DFT results

When ordered AlP0.6Sb0.4 (C2, #5) is calculated with GGA-PBE, the hole effective mass (harmonic mean over directions) is 0.331 m0.
We ran r2SCAN+rVV10 on Ge2Sb2Se5 (P-3m1) and found that its hole effective mass (harmonic mean over directions) is 0.199 m0.
When GaS (P6_3mc, #186) is calculated with LDA, the hole effective mass (harmonic mean over directions) is 0.352 m0.
When SnGeSi10 (Cm, #8) is calculated with GGA-PBE, the hole effective mass (harmonic mean over directions) is 0.191 m0, the GH is 56.22 GPa, the Young's modulus (Voigt–Reuss–Hill average) is 136.6 GPa, the largest normal-mode wavenumber at the simulation cell's Brillouin-zone center is 493.2 cm^-1, the energy of mixing ΔE_mix (reference states: GeSi5 and SnSi5, both in space group Imm2) is 5.233 meV per atom and the Poisson's ratio (Voigt–Reuss–Hill average) is 0.215.
We ran PBE+D3(BJ) on a two-dimensional crystal of ordered Sb2Se1.5Te1.5 (Pm, #6) (2-layer) and found that its hole effective mass (harmonic mean over directions) is 0.255 m0.
When Pb2Ti2O5S (Amm2, #38) is calculated with GGA-PBE (remark: doubtful), the hole effective mass (harmonic mean over directions) is 0.983 m0.
When InGaS3 (R3c, #161) is calculated with SCAN, the hole effective mass (harmonic mean over directions) is 0.624 m0.
When ZrGeHf4O12 (I222, #23) is calculated with GGA-PBE (remark: doubtful), the hole effective mass (harmonic mean over directions) is 2.742 m0.
We ran GGA-PBEsol on MgCdZnO3 (P3m1) (remark: doubtful) and found that its hole effective mass (harmonic mean over directions) is 0.408 m0.
When Li2TaNbO6 (Amm2) is calculated with GGA-PBEsol, the hole effective mass (harmonic mean over directions) is 3.184 m0, the GH is 15.35 GPa, the Young's modulus (Voigt–Reuss–Hill average) is 43.07 GPa, the Poisson's ratio (Voigt–Reuss–Hill average) is 0.403 and the longitudinal wave velocity of the polycrystalline aggregate is 4.532 km/s.
We ran PBEsol+D3 on Al6P5N (P31m, #157) and found that its hole effective mass (harmonic mean over directions) is 0.421 m0.
When Ga4Al2P3SbAs2 (Cm, #8) is calculated with GGA-PBE, the hole effective mass (harmonic mean over directions) is 0.177 m0 and the energy of mixing ΔE_mix (reference states: Ga4Al2P3As3 and Ga4Al2P3Sb3, both in space group Cm) is 2.425 meV per atom.